Q: What does ωB97M-V//r2SCAN+rVV10 give for the reaction Al(PMe3)* + 3 F* → Al vacancy + AlF3(PMe3)(g) at a top Al atom (originally bonded to 5 F) on AlF3 (amorphous) (1.39 nm² cell) (remark: not checked against measurements; a state may be metastable; one site of one small amorphous model)?
A: The etch product desorption energy is 3.74 eV.

Q: What does r2SCAN+rVV10 give for the reaction AlH3* → Al vacancy + AlH3(g) at a top Al atom (originally bonded to 2 O and 2 F) on amorphous Al2O3 with 7.2 F per nm² (1.11 nm² cell) (remark: not checked against measurements; a state may be metastable; one patch of a glass that a learned potential made; the surface is metastable, as it has a lower form)?
A: The etch product desorption energy is 2.02 eV.